gaseous Zr(GeH3)(NMe2)3, name: tris(dimethylamido)(germyl)zirconium by ωB97X-D3(BJ) → Zr–Ge separation 2.752 Å, distance from the zirconium centre to a ligand nitrogen atom 2.019 Å, angle Ge-Zr-N 105 degrees, θ_N-Zr-N 114 degrees